Computed values

1. amorphous SiO2 surface with 4.1 OH groups per nm², band of the symmetric Si-Cl stretch of Cl bonded to Si (mixed with the skeletal bend at SiH bonded to two Cl and O; one mode per cell) at the reacting site after the step O-H* + SiHCl3 → O-SiHCl2* + HCl, 1.5 nm² cell: rev-vdW-DF2 (remark: not checked against measurements; one small patch, and a learned potential made the glass; the product may have lower forms; less sure, as it couples to atoms that were held) infrared band strength per cell for out-of-plane polarisation 0.1 km/mol